Computed values

When interstitial H near the interface of amorphous SiO2 on monolayer MoS2 (0.4 Å into the monolayer MoS2 from interface 2, bonded to 1 O at charge +1, bonded to 1 S at charge -1) is calculated with TASK (remark: one site in one model; the same calculation in HSE06 missed its lab check), the effective Hubbard correlation energy U of the defect at charge 0 is -0.10 eV. We ran TASK on H_i near the nitrided SiO2/4H-SiC(11-20) interface (on the a-SiO2 side, 4.9 Å from interface 2, bonds: 1 O at charge +1, 1 Si at charge -1) (remark: one site in one model; its depth differs with its charge; the same calculation in HSE06 missed its lab check) and found that its effective Hubbard correlation energy U of the defect at charge 0 is -0.77 eV. We ran HISS on interstitial H near the interface of amorphous Al2O3 on amorphous Si3N4 (2.4 Å into the amorphous Si3N4 from interface 2, bonded to 1 N at charge +1, bonded to 1 Si at charge -1) (remark: one site in one model; not converged with the cell's size; its depth differs with its charge; the same calculation in HSE06 missed its lab check) and found that its effective Hubbard correlation energy U of the defect at charge 0 is -3.96 eV. When Si on Hf's site near the interface of monoclinic HfO2(001) on amorphous SiO2 (interface 1, 1.3 Å deep in monoclinic HfO2, 7 bonds to O) is calculated with HSE06 (remark: one site in one model; this method missed its lab check), the effective Hubbard correlation energy U of the defect at charge 0 is 4.49 eV and the effective Hubbard correlation energy U of the defect at charge -1 is -0.71 eV. We ran HSE06 (relaxed in HSE06) on interstitial O in amorphous InGaZnO4 (cooled at 3 K/ps) (at a site where it rests at charge 0 as a peroxide ion, with O bonded to In at 2.19 Å, In at 2.22 Å, Zn at 2.26 Å, and O bonded to Ga at 2.10 Å, Zn at 2.11 Å) (remark: a learned potential made the glass; not checked against measurements, and a related check on crystals missed; one site in one model) and found that its effective correlation energy U is -0.35 eV. We ran HSE06 on the O interstitial at the a-SiO2/a-InGaZnO4 interface, structural model 2 (in amorphous InGaZnO4, 4.0 Å from interface 2, coordinated by 2 In and 1 Zn in charge state +2 and by 2 In and 1 Zn in charge state -2) (remark: one site in one model; the defect moves or rebonds away from this site; not converged with the cell's size; its depth differs with its charge; this method missed its lab check) and found that its effective Hubbard correlation energy U of the defect at charge 0 is 1.08 eV and its effective Hubbard correlation energy U of the defect at charge -1 is -0.79 eV. We ran DD-PBE0 on nitrogen incorporated in place of oxygen in an amorphous In-Zn-O network (In-to-Zn ratio of 1 to 2) (originally four-coordinate O site, 1.94 Å to Zn, 2.17 Å to In, 2.17 Å to In, 2.32 Å to Zn) (remark: a learned potential made the glass; not checked against measurements, and a related check on crystals missed; a single hole may be bound too weakly; one site in one model; includes a lasting rearrangement of the glass) and found that its effective correlation energy U is 0.67 eV. When O_i near the a-Al2O3/a-In3GaZn2O8 interface (depth 1.4 Å in a-Al2O3 from interface 2, q = +2: 1 Al and 2 O neighbours, q = -2: 3 Al and 1 In neighbours) is calculated with r2SCAN (remark: one site in one model; includes a wider rearrangement of the stack; the same calculation in HSE06 missed its lab check), the effective Hubbard correlation energy U of the defect at charge -1 is -0.13 eV. When an O vacancy near the interface of amorphous La2O3 on amorphous SiO2 (6.0 Å into the amorphous SiO2 from interface 1, at a site bonded to 2 Si) is calculated with TASK (remark: one site in one model; the same calculation in HSE06 missed its lab check), the effective Hubbard correlation energy U of the defect at charge +1 is -0.20 eV, the effective Hubbard correlation energy U of the defect at charge 0 is 6.31 eV and the effective Hubbard correlation energy U of the defect at charge -1 is -1.92 eV. When a near-interface oxygen vacancy in the Al2O3/As-terminated In0.5Ga0.5As(001) stack (d = 5.2 Å from interface 1 (upper As-terminated In0.5Ga0.5As(001)/a-Al2O3 interface) into amorphous Al2O3, coordinated by 3 Al) is calculated with TASK (remark: one site in one model; not converged with the cell's size; a lower structure may be missing; the same calculation in HSE06 missed its lab check), the effective Hubbard correlation energy U of the defect at charge +1 is -0.25 eV. When an N vacancy near the interface of SiO2 on Si3N4 (model 2) (site in the amorphous Si3N4 film, 2.2 Å off interface 2, CN = 3 (Si)) is calculated with TASK (remark: one site in one model; not converged with the cell's size; the same calculation in HSE06 missed its lab check), the effective Hubbard correlation energy U of the defect at charge +2 is -2.19 eV and the effective Hubbard correlation energy U of the defect at charge +1 is 2.84 eV. When interstitial O in amorphous In-Ga-Zn oxide (In:Ga:Zn = 5:1:6) (at a site where it rests at charge 0 as a peroxide ion, with O bonded to Zn at 1.97 Å, Zn at 1.99 Å, and O bonded to In at 2.15 Å, In at 2.24 Å) is calculated with HSE06 (remark: a learned potential made the glass; not checked against measurements, and a related check on crystals missed; a single hole may be bound too weakly; one site in one model; includes a lasting rearrangement of the glass; a lower form of another sort isn't counted), the effective correlation energy U is -1.44 eV. When an As vacancy near the interface of pseudomorphic In0.5Al0.5As on In0.5Ga0.5As(001) (6.6 Å from interface 1 on the In0.5Ga0.5As side, at a site with 2 Ga and 2 In nearest neighbours) is calculated with HISS (remark: one site in one model; not converged with the cell's size; the same calculation in HSE06 missed its lab check), the effective Hubbard correlation energy U of the defect at charge 0 is -0.04 eV and the effective Hubbard correlation energy U of the defect at charge -1 is 0.48 eV. We ran TASK on interstitial Si near the interface of Si4O5N2 on Si(001) (0.3 Å into the amorphous Si4O5N2 from interface 1, bonded to 1 N + 3 Si at charge +2, bonded to 1 O + 2 Si at charge -2) (remark: one site in one model; includes a wider rearrangement of the stack; the defect moves or rebonds away from this site; a charge may be bound only by the small cell; the same calculation in HSE06 missed its lab check) and found that its effective Hubbard correlation energy U of the defect at charge -1 is -0.61 eV.